First-principles data

clean Si(001) 2×1, reaction BH3(g) → BH2* + H* (dissociative adsorption; BH2 goes to the As atom and H to the Si atom) at the two atoms of one dimer (bare Si and bare As), 2.36 nm² cell | rev-vdW-DF2//r²SCAN+rVV10 (remark: not checked against measurements; the adsorbed state is at another site) | adsorption energy before reaction (negative if bound): -1.99 eV
bare CoSi<sub>2</sub>(111) with Si-Co-Si trilayer termination, etch step HCl(g) → Cl (on 1 Si) + H (on 1 Co and 1 Si) (HCl breaking its H-Cl bond), 1.10 nm² cell | RPBE//r²SCAN+rVV10 (remark: not checked against measurements) | adsorption energy before reaction (negative if bound): 0.00 eV | reaction energy (from the separated reactants to the product): -0.91 eV
fluorinated (10-10)-oriented wurtzite ZnO, fluorine areal density 11.9×10¹⁴ cm⁻², ligand transfer F* + Zn(CH3)2 → CH3* + ZnF(CH3), which hands CH3 to a top Zn atom (originally bonded to 4 F and 1 O), 1.34 nm² cell | rev-vdW-DF2//r²SCAN+rVV10 (remark: not checked against measurements; the surface is metastable, as it has a lower form) | adsorption energy before reaction (negative if bound): -0.36 eV | reaction energy (from the separated reactants to the separated products, in the surface's lowest form found): 0.14 eV
Cl-covered monoclinic HfO<sub>2</sub>(-111), 9.2 Cl atoms/nm², ligand transfer Cl* + Hhfac → hfac* + HCl, which hands hfac to a top Hf atom (originally bonded to 4 O and 3 Cl), 1.31 nm² cell | rev-vdW-DF2//r²SCAN+rVV10 (remark: not checked against measurements; includes the strain of a crowded layer) | adsorption energy before reaction (negative if bound): -0.45 eV
a-SiO<sub>2</sub> with a surface fluorine concentration of 4.1 at./nm², etch step (*O)2SiF2 + H2O(g) → (*O)SiF2(OH) + *OH (H2O breaking the Si-O back bond), at the Si that starts bonded to F at 1.56, F at 1.58, O at 1.60 and O at 1.61 Å, whose 1.61 Å bond breaks, 1.45 nm² cell | RPBE//r²SCAN+rVV10 (remark: not checked against measurements; one patch of a glass that a learned potential made; one site of one small amorphous model; the surface is metastable, as it has a lower form) | adsorption energy before reaction (negative if bound): 0.15 eV | reaction energy (from the separated reactants to the product): 0.28 eV | reaction energy (from the separated reactants to the product, at the best site found): -0.12 eV
otherwise hydrogen-terminated Ge(001) 2x1 surface, reaction Ge2H6(g) → Ge2H5* + H* (dissociative adsorption) at the two atoms of one dimer (bare Ge and bare Ge), 2.56 nm² cell | rev-vdW-DF2//r²SCAN+rVV10 (remark: not checked against measurements) | adsorption energy before reaction (negative if bound): -0.48 eV | reaction energy (from the separated reactants to the product): -1.62 eV
α-Al<sub>2</sub>O<sub>3</sub>(0001) slab with a fluorinated surface holding 15.3 F per nm², ligand transfer F* + CCl4 → Cl* + CFCl3, which hands Cl to a top Al atom (originally bonded to 3 O and 3 F), 1.37 nm² cell | RPBE//r²SCAN+rVV10 (remark: not checked against measurements) | adsorption energy before reaction (negative if bound): 0.18 eV | reaction energy (from the separated reactants to the separated products, in the surface's lowest form found): 1.08 eV
clean InN(10-10), reaction H2O(g) → OH* + H* (dissociative adsorption; OH goes to the In atom and H to the N atom) at two bonded surface atoms (bare In and bare N), 1.61 nm² cell | r²SCAN+rVV10 (remark: not checked against measurements) | adsorption energy before reaction (negative if bound): -0.87 eV | reaction energy (from the separated reactants to the product): -2.28 eV
Si(111) with one F on each top Si atom, etch step (*Si)3Si• + SF6(g) → (*Si)3SiF + SF5(g) (the dangling bond taking F from SF6), 1.15 nm² cell | r²SCAN+rVV10 (remark: not checked against measurements) | adsorption energy before reaction (negative if bound): -0.22 eV | reaction energy (from the separated reactants to the separated products): -1.36 eV | reaction energy (from the separated reactants to the adsorbed products, before desorption): -1.52 eV | desorption energy of the gaseous product: 0.16 eV
Si0.5Ge0.5(100)-(2×1), with one H on each dimer atom, etch step (*Ge)(*GeH)(*Si)SiH + HF(g) → (*Ge)(*Si)SiHF + *GeH2 (HF breaking the Si-Ge dimer bond), at a site where one Si atom starts bonded to H at 1.49, Si at 2.36, Ge at 2.40, Ge at 2.45 Å, 1.22 nm² cell | r²SCAN+rVV10 (remark: not checked against measurements; one random arrangement of the alloy) | adsorption energy before reaction (negative if bound): -0.24 eV | reaction energy (from the separated reactants to the product): -1.19 eV
Si(001)-2x1:H containing one C atom in the subsurface position right below the reaction site, reaction Si3H8(g) + H* → SiH3* + Si2H6(g) (exchange with a surface group; the molecule's Si atom gives one of its own H atoms to the leaving group, and takes the surface's) at a surface Si atom, 2.36 nm² cell | r²SCAN+rVV10 (remark: not checked against measurements) | adsorption energy before reaction (negative if bound): -0.42 eV | reaction energy (from the separated reactants to the separated products): -0.18 eV | reaction energy (from the separated reactants to the adsorbed products, before desorption): -0.38 eV | desorption energy of the gaseous product: 0.20 eV
β-Si<sub>3</sub>N<sub>4</sub> (0001) slab with 6.0 surface NH<sub>2</sub> and 6.0 surface NH per square nanometer, etch step (*N)2(*NH)SiF + COF2(g) → (*N)2SiF2 + *NH(COF) (COF2 breaking the Si-N back bond (to *NH)), 1.50 nm² cell | ωB97M-V//r²SCAN+rVV10 (remark: not checked against measurements) | adsorption energy before reaction (negative if bound): -0.36 eV | reaction energy (from the separated reactants to the product): 1.68 eV
hydroxylated (010) surface of β-Ga<sub>2</sub>O<sub>3</sub> with terminal and bridging OH densities of 5.8 and 5.8 nm⁻², respectively, reaction O-H* + AlMe2(OiPr) → O-AlMe(OiPr)* + CH4 (first ligand exchange), 1.37 nm² cell | r²SCAN+rVV10 (remark: not checked against measurements) | adsorption energy before reaction (negative if bound): -2.22 eV | reaction energy (from the separated reactants to the separated products): -3.65 eV | reaction energy (from the separated reactants to the separated products, at the best site found): -3.94 eV | reaction energy (from the separated reactants to the adsorbed products, before desorption): -3.78 eV | desorption energy of the gaseous product: 0.13 eV
H-covered GaN(0001), reaction NH3(g) + H* → NH2* + H2(g) (exchange with a surface group; the molecule's H atom bonds to the surface group's H atom, and the rest of the molecule stays on the surface) at a surface Ga atom, H on three top atoms in four, 1.05 nm² cell | rev-vdW-DF2//r²SCAN+rVV10 (remark: not checked against measurements) | adsorption energy before reaction (negative if bound): -1.78 eV | reaction energy (from the separated reactants to the separated products): -0.42 eV | reaction energy (from the separated reactants to the adsorbed products, before desorption): -0.58 eV | desorption energy of the gaseous product: 0.16 eV
bare Cu(100), etch step CH3F(g) → CH3 (on 2 Cu) + F (on 2 Cu) (CH3F breaking its C-F bond), 1.01 nm² cell | RPBE//r²SCAN+rVV10 (remark: not checked against measurements) | adsorption energy before reaction (negative if bound): 0.19 eV | reaction energy (from the separated reactants to the product): 0.02 eV